Relaxed structures from a DFT study of AlHBr adsorbed on Al-terminated D023-ZrAl3(110)

They can include metastable forms and reference structures, such as a clean host or a free molecule. Learned potentials proposed many of the starting structures, and made any amorphous part.

A slab (Al67BrHZr18), relaxed in rev-vdW-DF2 with the first 48 atoms held:
87
Lattice="12.1265 0 0 -0.2084 12.1247 0 0 0 25" pbc="T T F"
Al 6.063 0 6
Al 0.993 1.01 6
Al 8.05 2.021 6
Al 2.979 3.031 6
Al 10.036 4.042 6
Al 4.966 5.052 6
Al -0.104 6.062 6
Al 6.952 7.073 6
Al 1.882 8.083 6
Al 8.938 9.094 6
Al 3.869 10.104 6
Al 10.925 11.114 6
Al 3.529 0.505 7.417
Zr 10.662 1.439 7.417
Zr 5.437 2.602 7.417
Al 0.444 3.537 7.417
Al 7.502 4.546 7.417
Zr 2.508 5.481 7.417
Zr 9.41 6.644 7.417
Al 4.416 7.579 7.417
Al 11.474 8.588 7.417
Zr 6.481 9.523 7.417
Zr 1.256 10.685 7.417
Al 8.389 11.62 7.417
Al 6.063 0 8.834
Al 0.993 1.01 8.834
Al 8.05 2.021 8.834
Al 2.979 3.031 8.834
Al 10.036 4.042 8.834
Al 4.966 5.052 8.834
Al -0.104 6.062 8.834
Al 6.952 7.073 8.834
Al 1.882 8.083 8.834
Al 8.938 9.094 8.834
Al 3.869 10.104 8.834
Al 10.925 11.114 8.834
Zr 3.451 0.581 10.25
Al 10.584 1.516 10.25
Al 5.515 2.525 10.25
Zr 0.522 3.46 10.25
Zr 7.423 4.623 10.25
Al 2.43 5.558 10.25
Al 9.488 6.567 10.25
Zr 4.495 7.502 10.25
Zr 11.396 8.665 10.25
Al 6.403 9.599 10.25
Al 1.334 10.608 10.25
Zr 8.467 11.543 10.25
Al 6.065 0.003 11.586
Al 8.048 2.018 11.586
Al 10.041 4.041 11.576
Al -0.103 6.069 11.614
Al 1.885 8.081 11.584
Al 3.866 10.108 11.588
Al 1.004 1.021 11.721
Al 2.955 3.009 11.742
Al 4.983 5.061 11.709
Al 6.941 7.061 11.715
Al 8.955 9.104 11.722
Al 10.912 11.1 11.726
Zr 2.507 5.507 13.03
Zr 6.478 9.537 13.049
Zr 10.65 1.442 13.051
Zr 5.428 2.61 13.069
Zr 9.411 6.628 13.053
Zr 1.264 10.68 13.064
Al 0.463 3.512 13.318
Al 3.46 0.562 13.404
Al 7.44 4.603 13.392
Al 4.506 7.521 13.367
Al 11.428 8.624 13.45
Al 8.454 11.554 13.421
Al 6.061 0.003 14.243
Al 8.034 2.01 14.24
Al 9.986 4.014 14.224
Al 1.918 8.11 14.229
Al 3.878 10.106 14.244
Al 11.912 6.026 14.384
Al 4.997 5.042 14.542
Al 6.949 7.064 14.54
Al 8.95 9.096 14.546
Al 1.002 1.057 14.557
Al 2.968 3.025 14.595
Al 10.918 11.105 14.552
Al 2.029 5.567 15.729
H 0.286 5.689 16.053
Br 2.936 5.963 17.805

A slab (Al67BrHZr18), relaxed in rev-vdW-DF2 with the first 48 atoms held:
87
Lattice="12.1265 0 0 -0.2084 12.1247 0 0 0 25" pbc="T T F"
Al 6.063 0 6
Al 0.993 1.01 6
Al 8.05 2.021 6
Al 2.979 3.031 6
Al 10.036 4.042 6
Al 4.966 5.052 6
Al -0.104 6.062 6
Al 6.952 7.073 6
Al 1.882 8.083 6
Al 8.938 9.094 6
Al 3.869 10.104 6
Al 10.925 11.114 6
Al 3.529 0.505 7.417
Zr 10.662 1.439 7.417
Zr 5.437 2.602 7.417
Al 0.444 3.537 7.417
Al 7.502 4.546 7.417
Zr 2.508 5.481 7.417
Zr 9.41 6.644 7.417
Al 4.416 7.579 7.417
Al 11.474 8.588 7.417
Zr 6.481 9.523 7.417
Zr 1.256 10.685 7.417
Al 8.389 11.62 7.417
Al 6.063 0 8.834
Al 0.993 1.01 8.834
Al 8.05 2.021 8.834
Al 2.979 3.031 8.834
Al 10.036 4.042 8.834
Al 4.966 5.052 8.834
Al -0.104 6.062 8.834
Al 6.952 7.073 8.834
Al 1.882 8.083 8.834
Al 8.938 9.094 8.834
Al 3.869 10.104 8.834
Al 10.925 11.114 8.834
Zr 3.451 0.581 10.25
Al 10.584 1.516 10.25
Al 5.515 2.525 10.25
Zr 0.522 3.46 10.25
Zr 7.423 4.623 10.25
Al 2.43 5.558 10.25
Al 9.488 6.567 10.25
Zr 4.495 7.502 10.25
Zr 11.396 8.665 10.25
Al 6.403 9.599 10.25
Al 1.334 10.608 10.25
Zr 8.467 11.543 10.25
Al 6.068 0 11.589
Al 8.048 2.018 11.588
Al 10.032 4.046 11.588
Al -0.101 6.066 11.591
Al 1.87 8.084 11.569
Al 3.87 10.094 11.589
Al 0.995 1.01 11.695
Al 2.972 3.021 11.712
Al 4.988 5.068 11.736
Al 6.946 7.062 11.716
Al 8.954 9.107 11.725
Al 10.906 11.097 11.72
Zr 10.648 1.447 13.048
Zr 2.495 5.505 13.048
Zr 6.48 9.537 13.049
Zr 1.264 10.671 13.048
Zr 5.437 2.598 13.073
Zr 9.421 6.634 13.059
Al 4.497 7.529 13.35
Al 3.475 0.534 13.4
Al 0.534 3.442 13.371
Al 7.457 4.602 13.393
Al 11.423 8.641 13.431
Al 8.454 11.559 13.41
Al 8.043 2.02 14.243
Al 10.04 4.035 14.244
Al 11.994 6.045 14.242
Al 1.905 8.116 14.216
Al 3.881 10.098 14.246
Al 5.861 12.122 14.249
Al 0.978 0.979 14.495
Al 5.005 5.042 14.549
Al 6.935 7.058 14.54
Al 8.949 9.103 14.549
Al 10.909 11.102 14.546
Al 3.029 2.94 14.666
Al 2.345 5.251 15.761
H 2.573 3.509 16.253
Br 2.097 6.281 17.795

A slab (Al67BrHZr18), relaxed in rev-vdW-DF2 with the first 48 atoms held:
87
Lattice="12.1265 0 0 -0.2084 12.1247 0 0 0 25" pbc="T T F"
Al 6.063 0 6
Al 0.993 1.01 6
Al 8.05 2.021 6
Al 2.979 3.031 6
Al 10.036 4.042 6
Al 4.966 5.052 6
Al -0.104 6.062 6
Al 6.952 7.073 6
Al 1.882 8.083 6
Al 8.938 9.094 6
Al 3.869 10.104 6
Al 10.925 11.114 6
Al 3.529 0.505 7.417
Zr 10.662 1.439 7.417
Zr 5.437 2.602 7.417
Al 0.444 3.537 7.417
Al 7.502 4.546 7.417
Zr 2.508 5.481 7.417
Zr 9.41 6.644 7.417
Al 4.416 7.579 7.417
Al 11.474 8.588 7.417
Zr 6.481 9.523 7.417
Zr 1.256 10.685 7.417
Al 8.389 11.62 7.417
Al 6.063 0 8.834
Al 0.993 1.01 8.834
Al 8.05 2.021 8.834
Al 2.979 3.031 8.834
Al 10.036 4.042 8.834
Al 4.966 5.052 8.834
Al -0.104 6.062 8.834
Al 6.952 7.073 8.834
Al 1.882 8.083 8.834
Al 8.938 9.094 8.834
Al 3.869 10.104 8.834
Al 10.925 11.114 8.834
Zr 3.451 0.581 10.25
Al 10.584 1.516 10.25
Al 5.515 2.525 10.25
Zr 0.522 3.46 10.25
Zr 7.423 4.623 10.25
Al 2.43 5.558 10.25
Al 9.488 6.567 10.25
Zr 4.495 7.502 10.25
Zr 11.396 8.665 10.25
Al 6.403 9.599 10.25
Al 1.334 10.608 10.25
Zr 8.467 11.543 10.25
Al 8.052 2.035 11.566
Al 10.031 4.034 11.599
Al 12.015 6.062 11.588
Al 1.883 8.086 11.586
Al 3.87 10.101 11.589
Al 5.866 12.121 11.585
Al 1.003 1.017 11.705
Al 2.978 3.031 11.691
Al 4.983 5.071 11.721
Al 6.939 7.057 11.726
Al 8.95 9.098 11.717
Al 10.905 11.089 11.739
Zr 10.644 1.445 13.05
Zr 5.449 2.591 13.048
Zr 2.498 5.499 13.043
Zr 9.417 6.627 13.062
Zr 6.469 9.524 13.05
Zr 1.258 10.686 13.066
Al 3.455 0.578 13.446
Al 0.531 3.453 13.362
Al 7.448 4.597 13.428
Al 4.478 7.518 13.41
Al 11.422 8.621 13.375
Al 8.44 11.541 13.351
Al 8 2.005 14.209
Al -0.099 6.05 14.245
Al 1.883 8.091 14.244
Al 3.863 10.105 14.243
Al 5.841 12.111 14.239
Al 10.061 4.046 14.255
Al 2.997 3.061 14.48
Al 4.976 5.069 14.543
Al 6.94 7.06 14.55
Al 8.955 9.106 14.542
Al 0.997 0.978 14.626
Al 10.946 11.043 14.556
Al 10.408 1.339 15.826
H 9.376 1.215 17.043
Br 0.492 1.556 17.074

A slab (Al67BrHZr18), relaxed in rev-vdW-DF2 with the first 48 atoms held:
87
Lattice="12.1265 0 0 -0.2084 12.1247 0 0 0 25" pbc="T T F"
Al 6.063 0 6
Al 0.993 1.01 6
Al 8.05 2.021 6
Al 2.979 3.031 6
Al 10.036 4.042 6
Al 4.966 5.052 6
Al -0.104 6.062 6
Al 6.952 7.073 6
Al 1.882 8.083 6
Al 8.938 9.094 6
Al 3.869 10.104 6
Al 10.925 11.114 6
Al 3.529 0.505 7.417
Zr 10.662 1.439 7.417
Zr 5.437 2.602 7.417
Al 0.444 3.537 7.417
Al 7.502 4.546 7.417
Zr 2.508 5.481 7.417
Zr 9.41 6.644 7.417
Al 4.416 7.579 7.417
Al 11.474 8.588 7.417
Zr 6.481 9.523 7.417
Zr 1.256 10.685 7.417
Al 8.389 11.62 7.417
Al 6.063 0 8.834
Al 0.993 1.01 8.834
Al 8.05 2.021 8.834
Al 2.979 3.031 8.834
Al 10.036 4.042 8.834
Al 4.966 5.052 8.834
Al -0.104 6.062 8.834
Al 6.952 7.073 8.834
Al 1.882 8.083 8.834
Al 8.938 9.094 8.834
Al 3.869 10.104 8.834
Al 10.925 11.114 8.834
Zr 3.451 0.581 10.25
Al 10.584 1.516 10.25
Al 5.515 2.525 10.25
Zr 0.522 3.46 10.25
Zr 7.423 4.623 10.25
Al 2.43 5.558 10.25
Al 9.488 6.567 10.25
Zr 4.495 7.502 10.25
Zr 11.396 8.665 10.25
Al 6.403 9.599 10.25
Al 1.334 10.608 10.25
Zr 8.467 11.543 10.25
Al 8.052 2.023 11.589
Al 10.046 4.039 11.562
Al 12.017 6.059 11.641
Al 1.879 8.079 11.586
Al 3.874 10.106 11.589
Al 5.853 12.119 11.589
Al 1.011 1.031 11.72
Al 2.962 3.022 11.725
Al 4.966 5.055 11.703
Al 6.93 7.066 11.716
Al 8.942 9.113 11.715
Al 10.927 11.113 11.687
Zr 10.655 1.449 13.048
Zr 5.439 2.58 13.042
Zr 9.411 6.627 12.988
Zr 1.278 10.681 13.039
Zr 2.497 5.496 13.071
Zr 6.483 9.517 13.091
Al 11.402 8.657 13.305
Al 3.466 0.565 13.408
Al 0.476 3.51 13.424
Al 7.416 4.61 13.353
Al 8.45 11.57 13.412
Al 4.497 7.504 13.488
Al 8.038 2.023 14.242
Al 9.994 4.007 14.203
Al 1.876 8.099 14.248
Al 3.874 10.101 14.245
Al 5.855 12.12 14.246
Al -0.096 6.096 14.374
Al 1.008 1.028 14.54
Al 2.956 3.015 14.547
Al 4.966 5.02 14.508
Al 10.948 11.117 14.469
Al 7.013 7.051 14.622
Al 8.948 9.14 14.603
Al 9.721 6.893 15.738
H 9.631 8.584 16.204
Br 7.828 6.258 17.156

A slab (Al67BrHZr18), relaxed in rev-vdW-DF2 with the first 48 atoms held:
87
Lattice="12.1265 0 0 -0.2084 12.1247 0 0 0 25" pbc="T T F"
Al 6.063 0 6
Al 0.993 1.01 6
Al 8.05 2.021 6
Al 2.979 3.031 6
Al 10.036 4.042 6
Al 4.966 5.052 6
Al -0.104 6.062 6
Al 6.952 7.073 6
Al 1.882 8.083 6
Al 8.938 9.094 6
Al 3.869 10.104 6
Al 10.925 11.114 6
Al 3.529 0.505 7.417
Zr 10.662 1.439 7.417
Zr 5.437 2.602 7.417
Al 0.444 3.537 7.417
Al 7.502 4.546 7.417
Zr 2.508 5.481 7.417
Zr 9.41 6.644 7.417
Al 4.416 7.579 7.417
Al 11.474 8.588 7.417
Zr 6.481 9.523 7.417
Zr 1.256 10.685 7.417
Al 8.389 11.62 7.417
Al 6.063 0 8.834
Al 0.993 1.01 8.834
Al 8.05 2.021 8.834
Al 2.979 3.031 8.834
Al 10.036 4.042 8.834
Al 4.966 5.052 8.834
Al -0.104 6.062 8.834
Al 6.952 7.073 8.834
Al 1.882 8.083 8.834
Al 8.938 9.094 8.834
Al 3.869 10.104 8.834
Al 10.925 11.114 8.834
Zr 3.451 0.581 10.25
Al 10.584 1.516 10.25
Al 5.515 2.525 10.25
Zr 0.522 3.46 10.25
Zr 7.423 4.623 10.25
Al 2.43 5.558 10.25
Al 9.488 6.567 10.25
Zr 4.495 7.502 10.25
Zr 11.396 8.665 10.25
Al 6.403 9.599 10.25
Al 1.334 10.608 10.25
Zr 8.467 11.543 10.25
Al 6.056 0 11.573
Al 8.048 2.023 11.585
Al 10.033 4.04 11.585
Al -0.104 6.061 11.585
Al 1.885 8.085 11.587
Al 3.868 10.092 11.61
Al 1.016 1.026 11.739
Al 2.967 3.017 11.72
Al 4.977 5.065 11.722
Al 6.935 7.062 11.72
Al 8.949 9.107 11.714
Al 10.913 11.106 11.714
Zr 5.447 2.6 13.049
Zr 6.477 9.54 13.048
Zr 10.662 1.441 13.06
Zr 2.498 5.479 13.06
Zr 9.412 6.634 13.051
Zr 1.274 10.648 13.05
Al 3.497 0.538 13.346
Al 0.51 3.47 13.412
Al 7.433 4.616 13.422
Al 4.455 7.556 13.422
Al 11.384 8.647 13.366
Al 8.439 11.572 13.372
Al 6.098 0.019 14.219
Al 8.053 2.031 14.239
Al 10.034 4.039 14.24
Al 12.009 6.049 14.242
Al 1.851 8.023 14.23
Al 3.94 10.147 14.368
Al 4.97 5.069 14.547
Al 6.931 7.078 14.545
Al 8.938 9.111 14.537
Al 10.875 11.143 14.533
Al 0.996 0.995 14.584
Al 2.97 2.986 14.554
Al 1.287 10.326 15.815
Br 3.563 10.409 16.896
H 0.364 9.997 17.084
